DFT results

r2SCAN run on Rb₂UO₄(001) surface [I4/mmm], Rb termination above O finished: tensile surface stress averaged over directions = 0.1 N/m